{"formula": "indium gallium oxide (amorphous, 2 In per 1 Ga)", "case": "In atom (neighbours O at 2.09, 2.10, 2.17 and 2.26 Å; H at 1.77 Å; nearest metal In at 3.24 Å; 1.77 Å from the defect) at an O vacancy holding one H (charge +1; as H on metal; the missing O was bonded to 2 In and 1 Ga; nearest metals In at 1.9 Å, In at 2.1 Å, Ga at 2.6 Å, Ga at 3.1 Å and Ga at 3.3 Å)", "xc": "r²SCAN", "remark": "not checked against measurements; a learned potential made the glass; without the cell's charged background, about 0.2 eV higher per unit of positive charge; with the core hole its sign may differ", "initial-state In 1s binding energy relative to the average for indium in the defect-free film [eV]": 0.26, "In 1s binding energy shift in the initial-state approximation, relative to the same atom without the defect [eV]": 0.39}
{"formula": "HfO2", "sg": "Pca21", "case": "N on O's site, charge +2, spin 1/2, on the O site with 3 Hf at a mean 2.10 Å, about C1 symmetry, nucleus: O with 4 Hf at 2.13 to 2.28 Å, 2.49 Å from the atom with the most spin", "xc": "r²SCAN on HSE06 geometries", "remark": "the electron may be partly the host's own; in a test radical the isotropic part was over 25% off the all-electron value", "isotropic part of the ¹⁷O hyperfine tensor [MHz]": -6.22, "¹⁷O dipolar hyperfine coupling T (A∥ = a_iso + 2T) [MHz]": -2.99}
{"formula": "the gas-phase ligand exchange Ru(Me-amd)2(CO)2 + BH3 → RuH(Me-amd)(CO)2 + BH2N(C(CH3)(NCH3))(CH3)", "case": "Me-amd: N,N'-dimethylacetamidinate", "xc": "PW6B95-D3(BJ)//ωB97X-D3(BJ)", "remark": "not checked against measurements", "TS enthalpy at 298 K relative to separated reactants (singlet pathway, step 1 of 2) [kJ mol⁻¹]": -87.5}
{"formula": "CH3C(CH3)N on the (0001) surface of cobalt", "xc": "rev-vdW-DF2", "shortest C-Co distance (adsorbate C, surface Co) [Å]": 2.33, "shortest N-Co distance (adsorbate N, surface Co) [Å]": 1.88, "d_C–C of the adsorbed species [Å]": 1.51, "internal C-N bond length of the adsorbate [Å]": 1.33}
{"formula": "bare rutile TiO2(110)", "case": "ordered monolayer of the thiol C4H10S (R-SH → RS* + H*, R = butyl, H* on a surface anion)", "xc": "BEEF-vdW on rev-vdW-DF2 geometries", "remark": "not checked against measurements; sensitive to the slab's thickness; a small difference, which magnifies errors; at one density or more, protons moved, so the layer isn't quite the equation's product", "differential reaction energy per molecule from 2.61 to 3.49 molecules/nm² (negative = favorable) [eV]": -1.0}
{"formula": "TaCl5 on the bare TiN(100) surface", "case": "coverage 0.86 per nm², intact", "xc": "vdW-DF2", "shortest adsorbate–surface Ta–N distance [Å]": 2.17}
{"formula": "Rh(111) with 4.0 Cl per nm² on its terrace", "case": "etch step *RhCl2 + *Cl → RhCl3(g) (the Rh is an adatom, and takes Cl from the terrace), 0.99 nm² cell", "xc": "r²SCAN+rVV10", "remark": "not checked against measurements; r2SCAN+rVV10's magnetism here may be an artefact; the open-shell product is less sure", "reaction energy to the separated products [eV]": 5.16, "desorption energy (E_des) of the gas-phase product [eV]": 4.91}
{"formula": "amorphous Si3N4 with 4.3 NH2 and 4.3 NH per 100 Å² of surface", "case": "reaction N-H* + TiCl4 → N-TiCl3* + HCl at a full inhibitor layer of acetylacetone (enol) (bound by Hacac + NH2* → C5H7O2* + NH3; 3.4 per nm²), less one molecule per cell,, 1.16 nm² cell", "xc": "HSE06-D3(BJ)//r²SCAN+rVV10", "remark": "not checked against measurements; its edge-sharing tetrahedra may be unusually reactive; one patch of a glass that a learned potential made; the slab has a lower form", "ΔETS (vs. separated reactants) [eV]": 0.93, "activation barrier from the adsorbed state [eV]": 2.02, "ΔE, separated reactants → adsorbed products [eV]": 0.81, "reaction energy from the separated reactants to the separated products [eV]": 0.51}
{"formula": "monocation [In(C7H3NO4)(H2O)4]⁺ in water solution", "case": "pentagonal bipyramidal, singlet, ligand bound by 2 carboxyl O and 1 ring N; ligand, in any protonation state: dipicolinate", "xc": "ωB97M-V/SMD//B3LYP-D4 with no outer waters", "E(HOMO) [eV]": -10.213, "LUMO level (possibly a diffuse orbital) [eV]": -0.062, "ΔG_solv (implicit solvent) [kJ mol⁻¹]": -450.7, "electric dipole moment μ (centre-of-mass origin) [D]": 14.71}
{"formula": "gas-phase ion-pair formation e⁻ + Ir(MeCp)2 → Ir(MeCp)⁺ + MeCp⁻ + e⁻", "xc": "r²SCAN-D4//ωB97X-D3(BJ)", "remark": "not checked against measurements", "minimum energy thermochemically required for the reaction at 0 K [eV]": 9.31}
{"formula": "ZrPdGe", "sg": "Pnma, no. 62", "case": "r2SCAN structure, axes b < a < c", "xc": "HSE06 + Boltzmann transport with a constant relaxation time", "remark": "the same calculation in r2SCAN missed its lab check on Hall coefficients for a constant mean free path; its Fermi surface is small, so slight doping could change this greatly", "normal Hall coefficient at 295 K (low field along a, negative for n-type conduction) [×10⁻¹⁰ m³/C]": -211, "normal Hall coefficient at 295 K (low field along b, negative for n-type conduction) [×10⁻¹⁰ m³/C]": 106, "initial slope dρ_H/dB of the ordinary Hall resistivity at 295 K for B ∥ c (negative if electron-like) [×10⁻¹⁰ m³/C]": 87.9, "ordinary Hall effect (OHE) coefficient averaged over orientations at 295 K (weak field, negative for electrons) [×10⁻¹⁰ m³/C]": -5.76}
{"formula": "dissociation of adsorbed H2 into 2 adsorbed H atoms on Ir(111) at a F precoverage of 13.6 nm⁻²", "case": "1.03 nm² cell", "xc": "harmonic transition-state theory on RPBE//rev-vdW-DF2", "log10 of the forward rate coefficient in s⁻¹ at 200 °C": 9.5, "log10 of the forward rate coefficient in s⁻¹ at 300 °C": 10.0, "log10 of the forward rate coefficient in s⁻¹ at 400 °C": 10.4, "log10 of the reverse rate coefficient in s⁻¹ per surface site at 300 °C, for unit coverages of the reacting species": 10.4, "log10 of the reactive sticking coefficient at 300 °C, neglecting site blocking by the layer": -1.0}
{"formula": "Ru2Al3", "sg": "I4/mmm, no. 139", "xc": "r²SCAN + defect scattering theory", "remark": "not checked against measurements", "ρ0 per at.% excess Ru (dilute limit, Ru_Al antisite, Wyckoff position 2a) [μΩ cm]": 54.1, "ρ0 per at.% excess Al (dilute limit, Al_Ru antisites) [μΩ cm]": 44.4}
{"formula": "substitutional nitrogen impurity (N_O) in an amorphous oxide of Ga and Zn in the atomic ratio 5:1", "case": "at an O site originally bonded to Ga at 1.83 Å, Ga at 1.86 Å, Ga at 1.93 Å", "xc": "HSE06 (relaxed in HSE06)", "remark": "a learned potential made the glass; not checked against measurements, and a related check on crystals missed; the RPA puts such levels lower in energy; one site in one model; includes a lasting rearrangement of the glass", "charge-state transition level (-/+) under the CBM [eV]": 1.51}
{"formula": "atomic oxygen adsorbed on the clean (110) facet of Ta", "case": "coverage 0.81 per nm²", "xc": "rev-vdW-DF2", "shortest adsorbate–surface O–Ta distance [Å]": 2.04}
{"formula": "reaction Mo(N(CH3)2)4* → Mo(N(CH3)2)3* + N(CH3)2* on Mo(110) precovered with 4.6 O per nm²", "case": "1.75 nm² cell", "xc": "RPBE//rev-vdW-DF2", "remark": "the barrier may be too high, as the path starts above the reactants' lowest state; the saddle has no imaginary mode on a rigid slab", "activation barrier relative to the adsorbed reactant [eV]": 0.45, "apparent activation energy relative to the gas-phase reactant [eV]": 0.38, "ΔETS relative to the clean surface (gas-phase reference for both) [eV]": 0.90}